Computed values

We ran rigid-ion Morse (force field) on Li2O (P42/mnm) ((110) biaxial strain, ε = -3.6%) and found that its energy relative to the unstrained cell is 25.19 meV/atom and its mean in-plane stress, positive in tension is -12.47 GPa.
When Be2Zn3Se4Te (R3m) ((11-20) biaxial strain, ε = -3%) is calculated with SevenNet-0+D3(BJ) (machine-learned potential), the energy relative to the unstrained cell is 12.83 meV/atom and the mean in-plane stress, positive in tension is -3.170 GPa.
When CsCl-type LiPd ((111) biaxial strain, ε = +1%) is calculated with PET-MAD-S 1.6 (machine-learned potential), the energy relative to the unstrained cell is 1.139 meV/atom and the mean in-plane stress, positive in tension is 1.413 GPa.
When Li3TaO4 (C2/m) ((001) biaxial strain, ε = +1%) is calculated with PBEsol, the energy relative to the unstrained cell is 1.220 meV/atom and the mean in-plane stress, positive in tension is 2.060 GPa.
We ran MACE-MPA-0 (machine-learned potential) on brownmillerite-type Sr2In2O5 ((100) biaxial strain, ε = -1.2%) and found that its energy relative to the unstrained cell is 2.139 meV/atom and its mean in-plane stress, positive in tension is -1.786 GPa.
When hexagonal LiO (P63/mmc) (+2% biaxial strain in (11-20), no Poisson relaxation) is calculated with BEEF-vdW, the energy relative to the unstrained cell is 2.921 meV/atom and the mean in-plane stress, positive in tension is 3.296 GPa.
When RbMgAgTe2 (I-4m2) (+0.5% axial strain in the [001] direction) is calculated with mBEEF, the energy relative to the unstrained cell is 0.059 meV/atom and the uniaxial stress, positive in tension is 0.146 GPa.
We ran r2SCAN-L on CuPN2 (I-42d) (-2.4% biaxial strain in the (110) plane) and found that its energy relative to the unstrained cell is 15.14 meV/atom and its mean in-plane stress, positive in tension is -10.30 GPa.
We ran PET-OMAD-S (machine-learned potential) on ScInZnSe3 (Cmcm) ((010) biaxial strain, ε = +2%) and found that its energy relative to the unstrained cell is 4.712 meV/atom and its mean in-plane stress, positive in tension is 1.580 GPa.
When Lu2O2Te (P-3m1) ((10-10) biaxial strain, ε = -0.5%) is calculated with r2SCAN, the energy relative to the unstrained cell is 0.611 meV/atom and the mean in-plane stress, positive in tension is -1.108 GPa.
When CdHgZn2S4 (R3m) (-3% uniaxial strain along [11-20]) is calculated with MACE-MPA-0 (machine-learned potential), the energy relative to the unstrained cell is 3.860 meV/atom and the uniaxial stress, positive in tension is -1.781 GPa.
We ran GFN1-xTB (tight binding) on B1 InAs ((001) biaxial strain, ε = +1%) and found that its energy relative to the unstrained cell is 3.471 meV/atom and its mean in-plane stress, positive in tension is 2.748 GPa.
When Be5STe4 (R3m) (+2% biaxial strain in (10-10), no Poisson relaxation) is calculated with SevenNet-l3i5 (machine-learned potential), the energy relative to the unstrained cell is 6.293 meV/atom and the mean in-plane stress, positive in tension is 2.233 GPa.
When ScInSe2 (P63/mmc) ((0001) biaxial strain, ε = +1%) is calculated with B1WC, the energy relative to the unstrained cell is 1.124 meV/atom and the mean in-plane stress, positive in tension is 0.906 GPa.
When Ge3S5Se (Cm) (+3% biaxial strain in the (001) plane, other dimensions held) is calculated with r2SCAN+rVV10, the energy relative to the unstrained cell is 11.85 meV/atom and the mean in-plane stress, positive in tension is 2.850 GPa.
We ran GFN1-xTB (tight binding) on GaAl5SbAs5 (P3m1) ((0001) biaxial strain, ε = -1.5%) and found that its energy relative to the unstrained cell is 4.398 meV/atom and its mean in-plane stress, positive in tension is -2.151 GPa.